Simulation summary

cubic Al2Pd6B (Fm-3m, no. 225); r²SCAN; electronic density of states at the Fermi level N(EF): 0.38 per eV per atom
monoclinic PdRh2Mg8 (C2/m, no. 12); r²SCAN; electronic density of states at the Fermi level N(EF): 0.32 per eV per atom
tetragonal MoCeLi2O4 (I-4m2, no. 119); r²SCAN+U; electron band mass: 0.70 m0
monoclinic Au3Pd4Hf2 (C2/m, no. 12); r²SCAN; hafnium 5d occupation number per atom: 2.9; occupied Hf 5d band centre relative to EF: -3.13 eV; palladium 4d occupation number per atom: 9.3; occupied Pd 4d band centre relative to EF: -3.09 eV; gold 5d occupation number per atom: 9.6; occupied Au 5d band centre relative to EF: -5.01 eV
tetragonal ordered CaAg2Ga1.5Al0.5 (P-4m2, no. 115); r²SCAN; Ag–Ga nearest-neighbor distance: 2.55 Å; Ag–Al nearest-neighbor distance: 2.63 Å; Ca–Ga nearest-neighbor distance: 3.26 Å
cubic GaAgLa2 (Fm-3m, no. 225); r²SCAN; unscreened Drude plasma energy: 2.84 eV; ħω of the lowest plasmon: 11.21 eV; −ε′/ε″ (633 nm): 0.06; solar absorptivity of the opaque material: 41 %; visible transmittance T_vis at a film thickness of 10 nm: 22 %; avg. Im ε_inter for λ from 800 to 2500 nm: 41
orthorhombic Co2NpB6 (Immm, no. 71); r²SCAN; principal EFG component Vzz at the Co site: -1.99 ×10²¹ V/m²; ηQ(Co): 0.13; Co quadrupolar coupling constant CQ (absolute value): 20.3 MHz; highest Co NQR frequency: 4.33 MHz
orthorhombic RhBaP (Cmce, no. 64); r²SCAN; principal EFG component Vzz at the P site: -5.32 ×10²¹ V/m²; ηQ(P): 0.88